According to GGA-PBE, sodium lithium fluoride (Na<sub>3</sub>LiF<sub>4</sub>) [Pm-3m] has a highest Γ-point phonon frequency of the simulation cell of 327.2 cm^-1. According to HSE06 hybrid DFT, a (11-20) film of MgZnSe2 (about 8 Å thick ({110} on the underlying cubic axes)) has an E<sub>vac</sub> − E<sub>CBM</sub> of 3.29 eV. At the DFT-LDA level, Cs<sub>4</sub>TiGeCl<sub>12</sub> [R-3m] shows a calculated width of the largest electronic gap close to E<sub>F</sub> of 2.140 eV and a calculated HOMO-LUMO gap of 2.140 eV. According to PBE+D3(BJ), a Pt<sub>S</sub><sup>×</sup> center in Pt<sub>3</sub>SSe<sub>5</sub> [P3m1] (36-atom supercell) has an average outward movement of the atoms coordinating the defect site of 0.021 angstrom and a maximum change in position of a host atom of 0.116 angstrom. At the GGA-PBE level, a Vac<sub>Mo</sub><sup>×</sup> center (site 4 of 5) in tantalum tungsten molybdenum phosphide (TaWMo<sub>5</sub>P<sub>7</sub>) [P3m1] (42-atom supercell) shows a DOS near E<sub>F</sub> (about ±0.4 eV) of 0.418 states/eV per atom. At the SevenNet-l3i5 (machine-learned potential) level, GeSiO<sub>4</sub> [I4<sub>1</sub>/amd] shows an enthalpy of formation of -1.86 eV per atom. At the PBE+D3(BJ) level, a nanosheet of tin platinum selenide (SnPtSe<sub>4</sub>) [C2/m] (1-layer) shows a cleaving energy of 0.44 J/m^2. According to revPBE, the (11-20) face of Pd-In-Sn compound PdInSn [P3m1] (film 6.8 angstroms in thickness) has a WF of 4.10 eV.